First-principles data

Task: estimate the Boltzmann equation in the hybrid HSE06, with La's mass set to 40.1 result for lanthanum beryllate (La$_2$Be$_2$O$_5$) (space group C2/c, monoclinic) (temperature: 300, mass of: La, mass: 40.1).
Answer: off-diagonal share of the phonon thermal conductivity at room temperature in an HSE06 BTE calculation with the mass of one atomic species changed 28.20 %, Γ$_{4ph}$/Γ$_{total}$ of heat-carrying modes (300 K, BTE, HSE06, modified mass for one element) 19.4 %, 50% heat accumulation mean free path Λ$_{50}$ at room temperature from the Boltzmann transport equation (HSE06, mass substitution on one element) 2.5 nm, HSE06 phonon BTE thermal conductivity in the a direction at room temperature with a modified mass for one atomic species 3.27 W m⁻¹ K⁻¹, b-axis lattice thermal conductivity κ$_{lat}$ at room temperature with mass substitution on one element (HSE06, phonon BTE) 2.93 W m⁻¹ K⁻¹ and κ$_{ph}$ parallel to c at room temperature from the Peierls–Boltzmann equation at the HSE06 level, with one element assigned a different mass 3.10 W m⁻¹ K⁻¹

Task: estimate the r2SCAN meta-GGA result for Li2ZnMnF6 (space group R3).
Answer: calculated electronic band gap 3.33 eV

Task: estimate the r2SCAN meta-GGA result for a (011)-oriented monazite-type lead selenate surface.
Answer: valence band maximum below the vacuum level 7.77 eV

Q: What does G0W0@r2SCAN give for magnesium orthotellurate (Mg$_3$TeO$_6$) (space group R$\bar{3}$, rhombohedral)?
A: The G0W0 Fermi surface complexity factor for holes is 3.3, the G₀W₀ quasiparticle hole mass in the direction of smallest mass is 5.77 m0, the hole mass m$_h$ at the G_0W_0 level (max. over directions) is 6.16 m0, the assured hole Fermi-surface complexity factor N$_v$*K* at the G₀W₀ level is 3.3 and the assured hole density-of-states effective mass (G0W0) is 9.88 m0.